Calculated properties

formula; space group; case; theory; remark; result
GaN; -; Si_Ga–N_i, charge +1, Cs symmetry, local vibrational mode: the 6th highest of 11, mostly of atoms other than the defect's N and Si; DFT (r2SCAN); may lie within the host's longitudinal optical band; Δω_harm (²⁸Si→³⁰Si at defect Si) -2.1 cm⁻¹
HfO2; Pca21; C on O's site next to Zr on Hf's site, charge -2, at a 4-fold site of O, C1 symmetry, local vibrational mode: the only one; DFT (r2SCAN); its lab check passed, but had no case like this; Δω_harm (¹²C→¹³C at defect C) -26.7 cm⁻¹
C-type Y2O3; -; Si_Y–V_O, charge +2, C1 symmetry, local vibrational mode: the highest of 4; DFT (r2SCAN); its lab check passed, but had no case like this; Δω_harm (²⁸Si→³⁰Si at defect Si) -11.5 cm⁻¹
diamond-cubic Ge; Fd-3m; N on Ge's site next to interstitial F, at the measured lattice, charge 0, C1 but nearly Cs symmetry, local vibrational mode: the 4th highest of 4; DFT (r2SCAN); the structure may be metastable in r2SCAN; change in harmonic vibrational frequency on ¹⁵N labelling of the ¹⁴N atom of the defect -9.4 cm⁻¹